{"formula": "RbSbF6", "sg": "R-3", "case": "on the lattice of RbAsF6", "xc": "HSE06@PBE", "calculated energy gap [eV]": 7.79}